DFT results

Within transition-state theory on rev-vdW-DF2//r2SCAN+rVV10 (no better than guessing on published processes), the initial uptake of tetrakis(dimethylamido)hafnium after the inhibitor bis(dimethylamino)dimethylsilane (100 Pa; a full layer wherever it stays) on bare Pt(111) versus amorphous HfO2 with 6.7 OH per nm² (precursor at 10 Pa) (remark: this method missed its lab check on sticking probabilities; first steps on ideal surfaces, not a film's selectivity; one patch of a glass that a learned potential made; the limits are for a further step that takes 1 s or no time; this approach missed its lab check on selectivity; uptake on HfO2 is rough; uptake on Pt(111) may be too high) is found to have a minimum log10 ratio of the uptake rate on Pt(111) to that on HfO2 at 150 °C of 7.5, a minimum log10 ratio of the uptake rate on Pt(111) to that on HfO2 at 250 °C of 6.3, a minimum log10 ratio of the uptake rate on Pt(111) to that on HfO2 at 350 °C of 5.5, an upper bound on log10 of the uptake-rate ratio, Pt(111) to HfO2, at 150 °C of 15.1, an upper bound on log10 of the uptake-rate ratio, Pt(111) to HfO2, at 250 °C of 12.5 and an upper bound on log10 of the uptake-rate ratio, Pt(111) to HfO2, at 350 °C of 10.8.